According to r2SCAN+rVV10, TiMn2Se6 (space group P-3m1) (at 4 GPa) has a total magnetic moment per atom of 0.67 μ_B/atom.
At the GAM level, nickel thiogallate (NiGa$_2$S$_4$) (space group C2/m, #12) (-4.5% biaxial strain in the (001) plane) shows a total magnetic moment per atom of 0.00 μ_B/atom.